Calculated properties

## C$_{16}$Si$_{15}$W (I$\bar{4}$3m)
r2SCAN results
shear modulus: 179 GPa
E-modulus: 424 GPa

## MgCuIn (F-43m)
r2SCAN+rVV10 results
shear modulus: 29 GPa
E-modulus: 75 GPa